DFT results

[transition-state theory on r²SCAN+rVV10] bare (110) face of tungsten, MoOCl4 adsorbed on a full inhibitor layer of butanal (bound by butanal → C4H7O* + ½ H2; 4.0 per nm²), 1.48 nm² slab cell, gas phase at 10 Pa (remark: not checked against measurements; it binds more strongly between the inhibitors; rates may be too high at low temperature; the adsorbed precursor is ionized, so this holds only at about one per cell; with estimated vibrations): log10(θ) at adsorption-desorption equilibrium for the intact molecule, 400 °C, reactions ignored = -3.4
[transition-state theory on ωB97M-V//r²SCAN+rVV10] amorphous Si3N4 film surface with NH2 and NH site densities of 4.3 and 4.3 nm⁻², respectively, dicarbonyl(cyclopentadienyl)(ethyl)ruthenium adsorbed, 1.16 nm² slab cell, gas phase at 10 Pa (remark: not checked against measurements; one patch of a glass that a learned potential made; the slab has a lower form): log10(θ) at adsorption-desorption equilibrium for the intact molecule, 250 °C, reactions ignored = -6.2
[transition-state theory on r²SCAN+rVV10] bare (0001) face of ruthenium, HfCl4 adsorbed on a full inhibitor layer of butylamine (bound by BuNH2 → C4H10N* + ½ H2; 2.5 per nm²), less one molecule per cell,, 1.57 nm² slab cell, gas phase at 10 Pa (remark: not checked against measurements; with estimated vibrations): log10(θ) at adsorption-desorption equilibrium for the intact molecule, 250 °C, reactions ignored = 0.0
[transition-state theory on rev-vdW-DF2//r²SCAN+rVV10] methylated amorphous SiO2 with 2.8 Si-CH3/nm² and 1.4 OH/nm² (model of SiOCH), trimethylaluminium adsorbed, 1.45 nm² slab cell, gas phase at 10 Pa (remark: not checked against measurements; one patch of a glass that a learned potential made; the slab may have a lower form): log10(θ) at adsorption-desorption equilibrium for the intact molecule, 250 °C, reactions ignored = -6.3
[transition-state theory on HSE06-D3(BJ)//r²SCAN+rVV10] amorphous Al2O3 with 7.2 OH per nm², SiH3Cl adsorbed, 1.11 nm² cell, gas at 10 Pa (remark: not checked against measurements; includes a surface proton's move; one patch of a glass that a learned potential made; the slab has a lower form): log10(θ) at adsorption-desorption equilibrium for the intact molecule, 250 °C, reactions ignored = -2.7
[transition-state theory on r²SCAN+rVV10] clean (100)-oriented TiN surface, MoOCl4 adsorbed on a full inhibitor layer of ethanol (bound by EtOH → C2H5O* + ½ H2; 6.7 per nm²), 1.78 nm² slab cell, gas phase at 10 Pa (remark: not checked against measurements; each molecule is taken to wait as the bound ion; the adsorbed precursor is ionized, so this holds only at about one per cell; with estimated vibrations): log10(θ) at adsorption-desorption equilibrium for the intact molecule, 400 °C, reactions ignored = -0.4